Simulation summary

Formula & Symmetry & Case & Method & avg. NN distance r_NN [Å] & Separation of the film's two opposite outermost atomic planes [Å] & Separation of the closest pair of atoms [Å] \\
\hline
(110)-oriented zinc-blende GaAs surface & No. 216 & 6.1 Å film & DFT-r2SCAN & 2.441 & 4.471 & 2.426 \\